Computed values

monoclinic HfO2 (P21/c), La on Hf's site next to interstitial Cu, charge +1, spin 1/2, about C1 symmetry, nucleus: Hf with 7 O at 2.05 to 2.23 Å and 1 Cu at 2.56 Å, 2.56 Å from the atom with the most spin; r2SCAN on HSE06 geometries; Voronoi spin population of the atom: -0.006 electrons
4H-SiC, pair made of fluorine in an interstitial position and a vanadium-for-silicon substitution, 4H polytype, charge +1, spin 1/2, on the quasi-cubic site of Si, about C1 symmetry, nucleus: C with 3 Si at 1.82 to 1.87 Å and 1 V at 1.99 Å, 1.99 Å from the atom with the most spin; r2SCAN on HSE06 geometries; Voronoi spin population of the atom: 0.011 electrons
HfZrO$_{4}$ (No. 7), pair made of a titanium-for-hafnium substitution and a fluorine-for-oxygen substitution, polar orthorhombic phase, Hf and Zr in alternate (001) planes, charge +2, spin 1/2, on the O site with 1 Hf and 2 Zr at a mean 2.11 Å, about C1 symmetry, nucleus: Hf with 7 O at 2.11 to 2.22 Å, 2.16 Å from the atom with the most spin; r2SCAN on HSE06 geometries; Voronoi spin population of the atom: -0.007 electrons
diamond cubic Si (No. 227), pair made of fluorine in an interstitial position and substitutional selenium, charge 0, spin 1/2, about Cs symmetry, nucleus: Si with 3 Si at 2.34 to 2.35 Å and 1 Se at 2.42 Å, with the most spin, mean of 2 alike; HSE06 (remark: probably depends on the cell's size; sensitive to the k-mesh); Voronoi spin population of the atom: 0.064 electrons; s-projected spin magnetization within the atom's PAW sphere: 0.001 electrons; p-orbital spin population in the atom's PAW sphere: 0.019 electrons; d-orbital spin population in the atom's PAW sphere: 0.001 electrons
hexagonal La$_{2}$O$_{3}$ (No. 164), pair made of a hafnium-for-lanthanum substitution and a fluorine-for-oxygen substitution, charge -1, spin 1/2, on the O site with 6 La at a mean 2.73 Å, about C1 symmetry, nucleus: La with 7 O at 2.39 to 2.99 Å, 3.75 Å from the atom with the most spin; r2SCAN on HSE06 geometries (remark: the cell is far too small for this state); Voronoi spin population of the atom: 0.114 electrons
monoclinic ZrO$_{2}$, pair made of a magnesium-for-zirconium substitution and a chlorine-for-oxygen substitution, charge -2, spin 1/2, on the O site with 3 Zr at a mean 2.09 Å, about C1 symmetry, nucleus: Zr with 7 O at 2.05 to 2.29 Å, 3.29 Å from the atom with the most spin; PBEsol on HSE06 geometries; Voronoi spin population of the atom: 0.046 electrons